DFT results

compound; symmetry; case; theory; remark; adsorption energy per O atom relative to ½ O₂ (negative = bound, no ZPE) [eV]
CoSi; P2₁3; freestanding 1.75 nm thick membrane with (100) surface orientation, made, 32 atomic planes, top and bottom both Co/Si-terminated, each 0.87 Å from the next Co/Si layer inward as cut, ordered overlayer of 5.2 O adatoms per nm² on the upper surface; PBEsol on rescaled r2SCAN geometries; not checked against measurements; -2.73
NiSi; Pnma; freestanding 1.11 nm thick membrane with (001) surface orientation, made, 16 atomic planes, both surfaces ending in Si 0.59 Å above the adjacent Ni plane as cut, ordered O overlayer adsorbed on the upper surface at a coverage of 5.9 atoms nm⁻²; r²SCAN; not checked against measurements; -3.12
Si₂Ti; Fddd; freestanding 0.62 nm thick membrane with (010) surface orientation, made, shortest axis: a, longest axis: c, atomic layers: 9, termination: Si on both faces (cut 0.72 Å above the next Ti layer), top-face adsorbate: ordered O, coverage: 4.9 atoms/nm²; r²SCAN; not checked against measurements; -4.08
MoP; P-6m2; freestanding 3.02 nm thick membrane with (0001) surface orientation, made, 19 atomic layers, Mo-terminated on both sides, ordered O adlayer of 5.5 atoms/nm² on the top surface; PBEsol on rescaled r2SCAN geometries; not checked against measurements; -4.37